Computed values

## otherwise H-covered Ge(110), reaction Si3H8(g) → Si3H7* + H* (dissociative adsorption) at two bonded surface atoms (bare Ge and bare Ge), 1.36 nm² cell
transition-state theory on RPBE//r2SCAN+rVV10 results
remark: r2SCAN+rVV10 missed its lab check on barriers; a lower path may exist
log10 of the reaction rate per free site in s⁻¹ from the gas at 1 Torr and 300 °C: -10.7
log10 of the reaction rate per free site in s⁻¹ from the gas at 1 Torr and 400 °C: -9.0
log10 of the reaction rate per free site in s⁻¹ from the gas at 1 Torr and 500 °C: -7.8

## fluorinated monoclinic ZrO2(-111), with 18.0 F per nm², ligand transfer F* + BBr3 → Br* + BFBr2, which hands Br to a top Zr atom (originally bonded to 5 F and 3 O), 1.33 nm² cell
transition-state theory on rev-vdW-DF2//r2SCAN+rVV10 results
remark: r2SCAN+rVV10 missed its lab check on barriers; a higher saddle may lie on the way; the starting site has a lower form; the surface is metastable, as it has a lower form
log10 of the reaction rate per free site (s⁻¹) from the gas at 1 Torr and 150 °C: -1.8
log10 of the reaction rate per free site (s⁻¹) from the gas at 1 Torr and 250 °C: -1.3
log10 of the reaction rate per free site (s⁻¹) from the gas at 1 Torr and 350 °C: -0.9
log10 of the rate constant (s⁻¹) from the adsorbed state at 150 °C: 6.2
log10 of the rate constant (s⁻¹) from the adsorbed state at 250 °C: 7.3
log10 of the rate constant (s⁻¹) from the adsorbed state at 350 °C: 8.1

## diamond(001)-2×1 with H on all other surface sites, reaction H(g) + CH3* → CH4(g) (abstraction by a radical) at a surface C atom, a neighbouring C bears H, 1.01 nm² cell
transition-state theory on ωB97M-V//r2SCAN+rVV10 with a CCSD(T) cluster correction results
remark: r2SCAN+rVV10 missed its lab check on barriers
log10 of the reaction rate per free site in s⁻¹ from the gas at 1 Torr and 700 °C: -2.2
log10 of the reaction rate per free site in s⁻¹ from the gas at 1 Torr and 900 °C: -0.8
log10 of the reaction rate per free site in s⁻¹ from the gas at 1 Torr and 1100 °C: 0.1

## clean GaN(10-10), reaction NH3(g) → NH2* + H* (dissociative adsorption; NH2 goes to the B atom and H to the N atom) at two bonded surface atoms (bare B and bare N), 1.32 nm² cell
transition-state theory on ωB97M-V//r2SCAN+rVV10 results
remark: r2SCAN+rVV10 missed its lab check on barriers; a higher saddle may lie on the way
log10 of the reaction rate per free site in s⁻¹ from the gas at 1 Torr and 700 °C: 1.3
log10 of the reaction rate per free site in s⁻¹ from the gas at 1 Torr and 900 °C: 1.6
log10 of the reaction rate per free site in s⁻¹ from the gas at 1 Torr and 1100 °C: 1.8

## α-cristobalite SiO2(101) at a hydroxyl coverage of 4.9 nm⁻² (one OH per silanol Si), reaction O-SnMe3* + NH3 → O-SnMe2(NH2)* + CH4 (co-reactant's ligand exchange; following O-H* + SnMe4 → O-SnMe3* + CH4; the grafted Sn is bonded to one O of the surface), 1.63 nm² cell
transition-state theory on rev-vdW-DF2//r2SCAN+rVV10 results
remark: r2SCAN+rVV10 missed its lab check on barriers; a higher saddle may lie on the way
log10 of the reaction rate per free site (s⁻¹) from the gas phase at 1 Torr and 100 °C: -10.6
log10 of the reaction rate per free site (s⁻¹) from the gas phase at 1 Torr and 200 °C: -8.0
log10 of the reaction rate per free site (s⁻¹) from the gas phase at 1 Torr and 300 °C: -6.3
log10 of the reaction rate per free site (s⁻¹) from the gas phase at 1 Torr and 400 °C: -5.1
log10 of the rate constant (s⁻¹) for reaction from the adsorbed state at 100 °C: -8.6
log10 of the rate constant (s⁻¹) for reaction from the adsorbed state at 200 °C: -4.4

## hydrogen-terminated AlN(0001) surface, reaction GaCl(g) + H* → GaHCl* (insertion in a surface bond) at a surface Al atom, H on three top atoms in four, 1.00 nm² cell
transition-state theory on RPBE//r2SCAN+rVV10 results
remark: not checked against measurements; a lower path may exist; other bonds change too
log10 of the reaction rate per free site in s⁻¹ from the gas at 1 Torr and 1100 °C: -1.6
log10 of the reaction rate per free site in s⁻¹ from the gas at 1 Torr and 1350 °C: -1.0
log10 of the reaction rate per free site in s⁻¹ from the gas at 1 Torr and 1600 °C: -0.6

## hydroxylated monoclinic HfO2(-111), with 2.3 terminal OH and 2.3 bridging OH per nm², reaction O-H* + SiH4 → O-SiH3* + H2 (first ligand exchange), 1.31 nm² cell
transition-state theory on rev-vdW-DF2//r2SCAN+rVV10 results
remark: r2SCAN+rVV10 missed its lab check on barriers; the saddle may be that of another motion
log10 of the reaction rate per free site (s⁻¹) from the gas phase at 1 Torr and 100 °C: -3.3
log10 of the reaction rate per free site (s⁻¹) from the gas phase at 1 Torr and 200 °C: -2.4
log10 of the reaction rate per free site (s⁻¹) from the gas phase at 1 Torr and 300 °C: -1.7
log10 of the reaction rate per free site (s⁻¹) from the gas phase at 1 Torr and 400 °C: -1.3
log10 of the rate constant (s⁻¹) for reaction from the adsorbed state at 100 °C: 6.7

## clean MgO(100), etch step CF3I(g) → CF3 (on 2 Mg and 1 O) + I (on 2 Mg), with the surface's Mg-O parted (CF3I breaking its C-I bond), 1.41 nm² cell
transition-state theory on HSE06-D3(BJ)//r2SCAN+rVV10 results
remark: not checked against measurements; a lower path may exist
log10 of the reaction rate per free site in s⁻¹ from the gas phase at 1 Torr and 25 °C: -31.3
log10 of the reaction rate per free site in s⁻¹ from the gas phase at 1 Torr and 250 °C: -17.3
log10 of the reaction rate per free site in s⁻¹ from the gas phase at 1 Torr and 600 °C: -9.6
log10 of the rate constant in s⁻¹ for reaction from the adsorbed state at 25 °C: -28.2
log10 of the rate constant in s⁻¹ for reaction from the adsorbed state at 250 °C: -10.7
log10 of the rate constant in s⁻¹ for reaction from the adsorbed state at 600 °C: -1.4

## mono-I-terminated Si(100)-(2×1) (one I bonded to each dimer atom), etch step (*Si)2(*SiI)SiI + Br(g) → (*Si)2SiIBr + *SiI• (Br• breaking the Si-Si dimer bond), 1.18 nm² cell
transition-state theory on rev-vdW-DF2//r2SCAN+rVV10 results
remark: r2SCAN+rVV10 missed its lab check on barriers; includes the strain of a crowded layer; semilocal DFT tends to lower or remove radicals' barriers; without the halogen atom's spin-orbit coupling
log10 of the reaction rate per free site (s⁻¹) from the gas at 1 Torr and 250 °C: 1.9
log10 of the reaction rate per free site (s⁻¹) from the gas at 1 Torr and 600 °C: 2.5

## hydrogen-terminated InN(0001) surface, reaction H2O(g) + H* → OH* + H2(g) (exchange with a surface group; the molecule's H atom bonds to the surface group's H atom, and the rest of the molecule stays on the surface) at a surface In atom, H on three top atoms in four, 1.30 nm² cell
transition-state theory on ωB97M-V//r2SCAN+rVV10 results
remark: not checked against measurements
log10 of the reaction rate per free site in s⁻¹ from the gas at 1 Torr and 550 °C: 4.8
log10 of the reaction rate per free site in s⁻¹ from the gas at 1 Torr and 700 °C: 4.5
log10 of the rate constant in s⁻¹ from the adsorbed state at 400 °C: 7.1
log10 of the rate constant in s⁻¹ from the adsorbed state at 550 °C: 8.2
log10 of the rate constant in s⁻¹ from the adsorbed state at 700 °C: 8.9

## GaN(0001) under −1.5% lateral strain with an adlayer of hydrogen outside the reaction site, reaction NH3(g) + CH3* → NH2* + CH4(g) (exchange with a surface group; the molecule's H atom bonds to the surface group's C atom, and the rest of the molecule stays on the surface) at a surface Ga atom, H on three top atoms in four, a neighbouring Ga bears H, 1.02 nm² cell
transition-state theory on rev-vdW-DF2//r2SCAN+rVV10 results
remark: not checked against measurements
log10 of the reaction rate per free site in s⁻¹ from the gas at 1 Torr and 700 °C: 3.3
log10 of the reaction rate per free site in s⁻¹ from the gas at 1 Torr and 900 °C: 3.1
log10 of the reaction rate per free site in s⁻¹ from the gas at 1 Torr and 1100 °C: 3.0
log10 of the rate constant in s⁻¹ from the adsorbed state at 700 °C: 6.2
log10 of the rate constant in s⁻¹ from the adsorbed state at 900 °C: 7.4
log10 of the rate constant in s⁻¹ from the adsorbed state at 1100 °C: 8.2

## hydroxylated β-Ga2O3(010) with a terminal-OH coverage of 5.8 per nm² and a bridging-OH coverage of 5.8 per nm², reaction O-H* + SnCl4 → O-SnCl3* + HCl (first ligand exchange), 1.37 nm² cell
transition-state theory on RPBE//r2SCAN+rVV10 results
remark: r2SCAN+rVV10 missed its lab check on barriers
log10 of the reaction rate per free site in s⁻¹ from the gas at 1 Torr and 300 °C: -10.3
log10 of the reaction rate per free site in s⁻¹ from the gas at 1 Torr and 400 °C: -8.9
log10 of the rate constant in s⁻¹ from the adsorbed state at 100 °C: -4.1
log10 of the rate constant in s⁻¹ from the adsorbed state at 200 °C: -0.6

## adsorbate-free zinc-blende ZnS(110) surface, etch step COF2(g) → COF (on 1 S) + F (on 1 Zn) (COF2 breaking its C-F bond), 1.22 nm² cell
transition-state theory on r2SCAN+rVV10 results
remark: not checked against measurements; a lower path may exist
log10 of the reaction rate per free site (s⁻¹) from the gas at 1 Torr and 25 °C: -5.9
log10 of the reaction rate per free site (s⁻¹) from the gas at 1 Torr and 250 °C: -3.0
log10 of the reaction rate per free site (s⁻¹) from the gas at 1 Torr and 600 °C: -1.2
log10 of the rate constant (s⁻¹) from the adsorbed state at 25 °C: -3.6
log10 of the rate constant (s⁻¹) from the adsorbed state at 250 °C: 3.0
log10 of the rate constant (s⁻¹) from the adsorbed state at 600 °C: 6.6

## Cl-covered Ge(001)-2×1, reaction AsH3(g) + Cl* → AsH2* + HCl(g) (exchange with a surface group; the two bonds swap partners) at a surface Sn atom next to Ge, 2.56 nm² cell
transition-state theory on HSE06-D3(BJ)//r2SCAN+rVV10 results
remark: not checked against measurements
log10 of the reaction rate per free site in s⁻¹ from the gas at 1 Torr and 300 °C: -2.2
log10 of the reaction rate per free site in s⁻¹ from the gas at 1 Torr and 400 °C: -1.5
log10 of the reaction rate per free site in s⁻¹ from the gas at 1 Torr and 500 °C: -1.0
log10 of the rate constant in s⁻¹ from the adsorbed state at 300 °C: 6.0
log10 of the rate constant in s⁻¹ from the adsorbed state at 400 °C: 6.9
log10 of the rate constant in s⁻¹ from the adsorbed state at 500 °C: 7.6

## clean (001) surface of anatase TiO2, etch step CH2F2(g) → CH2 (on 2 O) + 2 F (each on 1 Ti), with the surface's Ti-O and Ti-O parted (CH2F2 breaking its C-F bond), 1.28 nm² cell
transition-state theory on r2SCAN+rVV10 results
remark: not checked against measurements; the surface is metastable, as it has a lower form
log10 of the reaction rate per free site (s⁻¹) from the gas at 1 Torr and 25 °C: 0.3
log10 of the reaction rate per free site (s⁻¹) from the gas at 1 Torr and 250 °C: 0.5
log10 of the reaction rate per free site (s⁻¹) from the gas at 1 Torr and 600 °C: 0.8
log10 of the rate constant (s⁻¹) from the adsorbed state at 25 °C: 0.8
log10 of the rate constant (s⁻¹) from the adsorbed state at 250 °C: 5.8
log10 of the rate constant (s⁻¹) from the adsorbed state at 600 °C: 8.5

## clean GaAs(110), reaction SiH4(g) → SiH3* + H* (dissociative adsorption; SiH3 goes to the As atom and H to the Ga atom) at two top atoms that face each other across a trough (bare Ga and bare As), 1.35 nm² cell
transition-state theory on r2SCAN+rVV10 results
remark: this method missed its lab check on barriers
log10 of the reaction rate per free site in s⁻¹ from the gas at 1 Torr and 400 °C: 0.0
log10 of the reaction rate per free site in s⁻¹ from the gas at 1 Torr and 550 °C: 0.4
log10 of the reaction rate per free site in s⁻¹ from the gas at 1 Torr and 700 °C: 0.7
log10 of the rate constant in s⁻¹ from the adsorbed state at 400 °C: 7.0
log10 of the rate constant in s⁻¹ from the adsorbed state at 550 °C: 7.7
log10 of the rate constant in s⁻¹ from the adsorbed state at 700 °C: 8.2

## 4H-SiC(0001) with a single hydrogen atom chemisorbed on each first-layer Si atom, etch step (*C)3Si• + COF2(g) → (*C)3SiF + COF(g) (the dangling bond taking F from COF2), 0.98 nm² cell
transition-state theory on HSE06-D3(BJ)//r2SCAN+rVV10 results
remark: this method missed its lab check on barriers; on the hexagonally stacked one of this polytype's two terraces; semilocal DFT tends to lower or remove radicals' barriers
log10 of the reaction rate per free site in s⁻¹ from the gas phase at 1 Torr and 25 °C: -13.3
log10 of the reaction rate per free site in s⁻¹ from the gas phase at 1 Torr and 250 °C: -6.3
log10 of the reaction rate per free site in s⁻¹ from the gas phase at 1 Torr and 600 °C: -2.3
log10 of the rate constant in s⁻¹ for reaction from the adsorbed state at 25 °C: -5.1
log10 of the rate constant in s⁻¹ for reaction from the adsorbed state at 250 °C: 2.6

## unpassivated Pd(111) surface, reaction WF6 → WF5* + F* (dissociative adsorption), 1.05 nm² cell
transition-state theory on r2SCAN+rVV10 results
remark: this method missed its lab check on barriers; r2SCAN+rVV10's magnetism here may be an artefact
log10 of the reaction rate per free site in s⁻¹ from the gas at 1 Torr and 100 °C: -4.7
log10 of the reaction rate per free site in s⁻¹ from the gas at 1 Torr and 200 °C: -3.4
log10 of the reaction rate per free site in s⁻¹ from the gas at 1 Torr and 300 °C: -2.5
log10 of the reaction rate per free site in s⁻¹ from the gas at 1 Torr and 400 °C: -1.9
log10 of the rate constant in s⁻¹ from the adsorbed state at 100 °C: -1.4
log10 of the rate constant in s⁻¹ from the adsorbed state at 200 °C: 1.4

## (100) face of β-ZrF4, ligand transfer F* + CH3COOH → CH3COO* + HF, which hands CH3COO to a top Zr atom (originally bonded to 6 F), 1.54 nm² cell
transition-state theory on HSE06-D3(BJ)//r2SCAN+rVV10 results
remark: r2SCAN+rVV10 missed its lab check on barriers; a lower path may exist; the products lie above the transition state
log10 of the reaction rate per free site (s⁻¹) from the gas at 1 Torr and 350 °C: 2.1
log10 of the rate constant (s⁻¹) from the adsorbed state at 150 °C: -2.2
log10 of the rate constant (s⁻¹) from the adsorbed state at 250 °C: 0.7
log10 of the rate constant (s⁻¹) from the adsorbed state at 350 °C: 2.6

## (2×1)-reconstructed Si0.5Ge0.5(100) surface with each dimer atom terminated by one fluorine atom, etch step F2(g) → F (on a further Ge and a further Ge) + F (on the site's neighbour Ge), with the surface's Ge-Ge parted (the first reaction of F2 near the Si-Ge back bond of (*Ge)(*GeF)(*Si)SiF), near the site: one Ge that starts bonded to Si at 2.39, Ge at 2.44, Ge at 2.44 and Ge at 2.45 Å, 1.22 nm² cell
transition-state theory on rev-vdW-DF2//r2SCAN+rVV10 results
remark: r2SCAN+rVV10 missed its lab check on barriers; another bond may react more easily; one random arrangement of the alloy
log10 of the reaction rate per free site in s⁻¹ from the gas phase at 1 Torr and 600 °C: 4.4

## hydroxylated α-Al2O3(0001), with 15.3 bridging OH per nm², reaction O-H* + BF3 → O-BF2* + HF (first ligand exchange), 1.37 nm² cell
transition-state theory on rev-vdW-DF2//r2SCAN+rVV10 results
remark: r2SCAN+rVV10 missed its lab check on barriers; a higher saddle may lie on the way; the products lie above the transition state
log10 of the reaction rate per free site (s⁻¹) from the gas phase at 1 Torr and 300 °C: 2.9
log10 of the reaction rate per free site (s⁻¹) from the gas phase at 1 Torr and 400 °C: 2.6
log10 of the rate constant (s⁻¹) for reaction from the adsorbed state at 100 °C: -2.2
log10 of the rate constant (s⁻¹) for reaction from the adsorbed state at 200 °C: 1.0
log10 of the rate constant (s⁻¹) for reaction from the adsorbed state at 300 °C: 3.1
log10 of the rate constant (s⁻¹) for reaction from the adsorbed state at 400 °C: 4.6

## β-Si3N4(0001) surface with 6.0 NH2/nm² and 6.0 NH/nm², reaction N-SiH2Cl* + H → N-SiH2* + HCl (ligand's removal by a hydrogen atom; following N-H* + SiH2Cl2 → N-SiH2Cl* + HCl; the grafted Si is bonded to one NH of the surface), 1.50 nm² cell
transition-state theory on HSE06-D3(BJ)//r2SCAN+rVV10 results
remark: not checked against measurements; a lower path may exist
log10 of the reaction rate per free site in s⁻¹ from the gas at 1 Torr and 100 °C: -4.2
log10 of the reaction rate per free site in s⁻¹ from the gas at 1 Torr and 200 °C: -2.1
log10 of the reaction rate per free site in s⁻¹ from the gas at 1 Torr and 300 °C: -0.8
log10 of the reaction rate per free site in s⁻¹ from the gas at 1 Torr and 400 °C: 0.1

## α-AlF3(01-12) with one added AlF3 unit, ligand transfer F* + B(CH3)3 → CH3* + BF(CH3)2, which hands CH3 to the added Al atom (originally bonded to 5 F), 1.92 nm² cell
transition-state theory on rev-vdW-DF2//r2SCAN+rVV10 results
remark: r2SCAN+rVV10 missed its lab check on barriers; a higher saddle may lie on the way; the saddle covers only a later part of the step
log10 of the reaction rate per free site (s⁻¹) from the gas at 1 Torr and 150 °C: -7.1
log10 of the reaction rate per free site (s⁻¹) from the gas at 1 Torr and 250 °C: -5.6
log10 of the reaction rate per free site (s⁻¹) from the gas at 1 Torr and 350 °C: -4.5
log10 of the rate constant (s⁻¹) from the adsorbed state at 150 °C: -0.3
log10 of the rate constant (s⁻¹) from the adsorbed state at 250 °C: 2.3
log10 of the rate constant (s⁻¹) from the adsorbed state at 350 °C: 4.0

## α-MoO3 (010), clean surface, ligand transfer O* + SOBr2 → O-SOBr* + Br*, which hands Br to a top Mo atom (originally bonded to 6 O), 1.29 nm² cell
transition-state theory on r2SCAN+rVV10 results
remark: not checked against measurements; a higher saddle may lie on the way; a lower path may exist; the slab may be too thin
log10 of the reaction rate per free site (s⁻¹) from the gas at 1 Torr and 150 °C: -15.5
log10 of the reaction rate per free site (s⁻¹) from the gas at 1 Torr and 250 °C: -12.5
log10 of the reaction rate per free site (s⁻¹) from the gas at 1 Torr and 350 °C: -10.5
log10 of the rate constant (s⁻¹) from the adsorbed state at 150 °C: -7.3
log10 of the rate constant (s⁻¹) from the adsorbed state at 250 °C: -3.6
log10 of the rate constant (s⁻¹) from the adsorbed state at 350 °C: -1.1

## bare rutile GeO2(110), etch step NF3(g) → F (on 1 Ge) + NF2 (on 1 O) (NF3 breaking its N-F bond), 1.07 nm² cell
transition-state theory on r2SCAN+rVV10 results
remark: not checked against measurements; sensitive to the slab's thickness
log10 of the reaction rate per free site in s⁻¹ from the gas phase at 1 Torr and 25 °C: 2.9
log10 of the reaction rate per free site in s⁻¹ from the gas phase at 1 Torr and 250 °C: 2.2
log10 of the reaction rate per free site in s⁻¹ from the gas phase at 1 Torr and 600 °C: 2.0
log10 of the rate constant in s⁻¹ for reaction from the adsorbed state at 25 °C: 7.0
log10 of the rate constant in s⁻¹ for reaction from the adsorbed state at 250 °C: 9.1
log10 of the rate constant in s⁻¹ for reaction from the adsorbed state at 600 °C: 10.1

## amorphous form of HfF4, ligand transfer F* + B(CH3)3 → CH3* + BF(CH3)2, which hands CH3 to a top Hf atom (originally bonded to 6 F), 1.39 nm² cell
transition-state theory on rev-vdW-DF2//r2SCAN+rVV10 results
remark: r2SCAN+rVV10 missed its lab check on barriers; a lower path may exist; one site of one small amorphous model; the products lie above the transition state
log10 of the reaction rate per free site (s⁻¹) from the gas at 1 Torr and 150 °C: -6.0
log10 of the reaction rate per free site (s⁻¹) from the gas at 1 Torr and 250 °C: -5.0
log10 of the reaction rate per free site (s⁻¹) from the gas at 1 Torr and 350 °C: -4.3
log10 of the rate constant (s⁻¹) from the adsorbed state at 150 °C: 2.2
log10 of the rate constant (s⁻¹) from the adsorbed state at 250 °C: 3.8
log10 of the rate constant (s⁻¹) from the adsorbed state at 350 °C: 4.9